| Crystal | Symmetry | System | Method | Result | measured |
|---|---|---|---|---|---|
| Ca₂PtGaO₆ | R3̄ | at 4 gigapascals | hybrid DFT (HSE06) | lowest ω_opt(Γ) (< 0 if imaginary) 64.99 cm-1 | - |
| Li₂ThBr₆ | P3̄1m | - | MACE-MPA-0+D3(BJ) (machine-learned potential) | lowest ω_opt(Γ) (< 0 if imaginary) 50.19 cm-1 | - |
| Fe₃PbGe₂ | P6̄m2 | - | MACE-MPA-0 (machine-learned potential) | lowest ω_opt(Γ) (< 0 if imaginary) 96.39 cm-1 | - |
| In₄GaAs₃Sb₂ | R3m | - | PET-OMAD-S (machine-learned potential) | lowest ω_opt(Γ) (< 0 if imaginary) 26.39 cm-1 | - |
| Nb₄Mo | I4/m | -0.5% equibiaxial strain in (001) | PET-OMAD-S (machine-learned potential) | lowest ω_opt(Γ) (< 0 if imaginary) 136.9 cm-1 | - |
| TlBiS2 | R3m | - | hybrid DFT (HSE06) | lowest ω_opt(Γ) (< 0 if imaginary) 35.99 cm-1 | - |
| RbK2ReO4 | I-4 | - | LC-ωPBE | lowest ω_opt(Γ) (< 0 if imaginary) 74.08 cm-1 | - |
| In₄N₂PAs | Pm | under +6.75% shear between [010] and [001] | DFT-PBEsol | lowest ω_opt(Γ) (< 0 if imaginary) 38.01 cm-1 | - |
| Pb₂Sn₃HgS₆ | Cm | - | DFT-PBEsol | lowest ω_opt(Γ) (< 0 if imaginary) 29.64 cm-1 | - |
| ordered Mg₀.₂₅Cd₀.₇₅O | P4̄3m | [110] axis strained by +1.5%, remaining dimensions unchanged | MACE-MPA-0+D3(BJ) (machine-learned potential) | lowest ω_opt(Γ) (< 0 if imaginary) 75.27 cm-1 | - |
| HgCdC4N4S4 | I-4 | +1.5% uniaxial strain along [100] | DFT (r2SCAN) | lowest ω_opt(Γ) (< 0 if imaginary) 28.94 cm-1; mean high-frequency relative permittivity 3.423; n∞ (orientational average) 1.850 | unstrained HgCdC4N4S4 (I-4): refractive index = 1.7583 (single crystal, at 589.3 nm, along c, 293 K) |
| ordered TiSi₀.₅Ge₀.₅ | Pmmm | - | DFT-PBEsol | lowest ω_opt(Γ) (< 0 if imaginary) 90.57 cm-1 | - |